{"formula": "surface reaction (CH3)3CNH2_ads → CH3C(CH2)(CH3)NH2_ads + H_ads on Mo(110) with 3.6 × 10¹⁴ cm⁻² of preadsorbed N(CH3)2", "case": "simulation cell of 1.12 nm² in the surface plane", "xc": "rev-vdW-DF2", "remark": "this method missed its lab check on clean surfaces' barriers; the layer rearranges into a higher form than its reference, and a lower one may exist", "energy barrier for the surface reaction from the adsorbed initial state [eV]": 0.79, "transition-state level on the energy profile, with the gas-phase reactant as zero [eV]": 0.61, "change in transition-state energy from the clean surface, with both energies relative to the gas [eV]": 1.32}
{"formula": "hydroxylated monoclinic ZrO2(-111), with 4.5 bridging OH per nm²", "case": "C atom (bonded to 2 H, O and C) of intact adsorbed BuOH, coverage 0.75 per nm²", "xc": "HSE06 ΔSCF on r²SCAN+rVV10 geometries", "remark": "its lab check passed, but had no case like this; a bond of the surface opens", "C 1s BE (vs. E_vac of the adsorbate-free surface, one-point calibration to experiment) [eV]": 291.16}